DFT results

Within LAK, Sr2MgP2 (space group Ibam) is found to have a volumetric mass density of 3.25 g/cm3.